Simulation summary

Q: What does RPBE//r2SCAN+rVV10 give for the reaction O-H* + SiMe(OMe)3 + H2O → O-SiMe(OMe)2* + MeOH + H2O (first ligand exchange) on α-cristobalite SiO2(101) with a single-silanol surface concentration of 4.9 × 10¹⁴ cm⁻² (1.63 nm² supercell) (remark: not checked against measurements)?
A: The co-adsorption energy of both molecules before reaction (negative if bound) is -0.30 eV, the reaction energy (from the separated reactants to the separated products) is -0.05 eV, the reaction energy (from the separated reactants to the separated products, at the best site found) is -0.24 eV, the reaction energy (from the separated reactants to the adsorbed products, before desorption) is -0.29 eV and the desorption energy of both gaseous products is 0.24 eV.